Calculated properties

When MoS2 (bottom)/MoS2 (middle)/WS2 (top) in AbA BaB AbA registry (stacking sequence read from the bottom up, capital letters denote anions, lattice-matched by strain) is calculated with r2SCAN+rVV10 (remark: not checked against measurements), the valence band edge E_v at the zone centre relative to the vacuum above the top surface is -5.533 eV, the VBM weight on layer 1 from the bottom is 14 %, the VBM weight on layer 2 from the bottom is 52 %, the VBM weight on layer 3 from the bottom is 34 %, the CBM energy at the K point referenced to the top-surface vacuum level is -4.359 eV and the CBM weight on layer 1 from the bottom is 0.00 %.

When 4L-WSe2 with the stacking sequence AbA-CaC-AbA-BaB (stacking written from the bottom layer up, anion sites capitalized) is calculated with optB86b-vdW (remark: not checked against measurements), the E_VBM − E_vac (top side) is -5.087 eV and the conduction band minimum relative to the top vacuum level is -3.970 eV.

We ran optB86b-vdW on a stack of MoSe2, WSe2 and WSe2 (bottom to top) in AbA CaC BcB stacking (sites lettered from the bottom, anions in capitals, strained to a common lattice) (remark: not checked against measurements) and found that its E_VBM − E_vac (top side) is -5.062 eV and its conduction band minimum relative to the top vacuum level is -3.927 eV.

We ran DFT-LDA on a 4-layer stack of InSe in AbbA BccB CaaC BccB stacking (stacking written from the bottom layer up, anion sites capitalized) (remark: not checked against measurements) and found that its E_VBM − E_vac (top side) is -5.538 eV and its conduction band minimum relative to the top vacuum level is -4.875 eV.

When a 5-layer stack of MoS2 in AbA BaB CbC BcB CbC stacking (stacking written from the bottom layer up, anion sites capitalized) is calculated with DFT-LDA (remark: not checked against measurements), the E_VBM − E_vac (top side) is -5.398 eV and the conduction band minimum relative to the top vacuum level is -4.612 eV.

We ran HSE06 on r2SCAN+rVV10 geometries on a stack of α-In2Se3-type Ga2Se3 (fourfold side up), α-In2Se3-type Ga2Se3 (fourfold side up) and α-In2Se3-type Ga2Se3 (fourfold side down) (bottom to top) in AcBbA BaCcB CaAbC stacking (stacking written from the bottom layer up, anion sites capitalized) (remark: not checked against measurements) and found that its VBM with respect to the top-side vacuum level (at 0.32 of the way from Γ to M) is -5.344 eV, its VBM weight on layer 1 from the bottom is 100 %, its VBM weight on layer 2 from the bottom is 0.00 %, its VBM weight on layer 3 from the bottom is 0.00 %, its CBM at Γ vs. vacuum (top surface) is -4.951 eV and its CBM weight on layer 1 from the bottom is 2 %.

We ran rev-vdW-DF2 on a 5-layer stack of GaSe in AbbA CaaC AbbA CaaC AbbA stacking (stacking written from the bottom layer up, anion sites capitalized) (remark: not checked against measurements) and found that its E_VBM − E_vac (top side) is -5.388 eV and its conduction band minimum relative to the top vacuum level is -4.435 eV.

We ran optB86b-vdW on a 5-layer stack of BN in Ab Ca Ac Ca Ac stacking (stacking written from the bottom layer up, anion sites capitalized) (remark: not checked against measurements) and found that its E_VBM − E_vac (top side) is -6.000 eV and its conduction band minimum relative to the top vacuum level is -1.751 eV.